| compound | method | remark | mean d-band energy of surface-layer Mo relative to the Fermi energy [eV] | mean d-band energy of surface-layer Ru relative to the Fermi energy [eV] |
|---|---|---|---|---|
| Ru/Mo(110) surface alloy with 0.25 ML Ru in the top layer | r2SCAN+rVV10 | the added element's arrangement is assumed | -0.28 | -1.50 |